an O vacancy holding one H in amorphous In-Ga-Zn oxide (In:Ga:Zn = 1:3:6), mean over 3 sites with 2 Ga + 2 Zn around the site; hybrid DFT (HSE06) (remark: a learned potential made the glass; not checked against measurements); lowest activation energy for one-step transfer of H from metal to oxygen forming OH, charge +1 1.49 eV
gas-phase ion-pair formation e⁻ + CoCl(tmeda) → Co(tmeda)⁺ + Cl⁻ + e⁻, tmeda: tetramethylethylenediamine; r2SCAN-D4//ωB97X-D3(BJ) (remark: not checked against measurements); reaction threshold energy from thermochemistry at 0 K 6.14 eV
hydroxylated α-cristobalite SiO₂(101) (single silanols, 4.9 OH/nm²), surface O atom (bonded to Si, and to N of the adsorbate; 0.1 Å below the adsorbate-free surface's top heavy atom) beside reacted NH (turned into NH2 (with H from the slab, on O)), adsorbed at a surface density of 0.61 × 10¹⁴ per cm²; HSE06 ΔSCF on r2SCAN+rVV10 geometries (remark: its lab check passed, but had no case like this; other products may be lower); O 1s XPS binding energy referred to the vacuum level of the surface before adsorption and calibrated to a single measured peak 538.80 eV; oxygen 1s core-electron binding energy shift (ΔCEBE) from the same level in the substrate 0.85 eV
SiC [#186], B substituting for Si at the 30° Si-core basal Shockley partial, 4H polytype, Burgers vector 1/3⟨1-100⟩, line along ⟨11-20⟩, glide plane (0001), core structure: glide set, with its core atoms paired along the line, one defect per 12.3 Å of line; HSE06 on r2SCAN geometries (remark: not checked against measurements); equilibrium charge state q at the dislocation core for E_F = E_VBM + E_g/2 1 e; ground-state charge of the defect in bulk material away from the dislocation, E_F at the middle of the band gap -1 e; core-site defect level (+1/-1) above bulk E_v 1.82 eV; 0/-1 charge-state transition energy in the bulk crystal, away from the dislocation, referenced to the bulk valence band edge 0.15 eV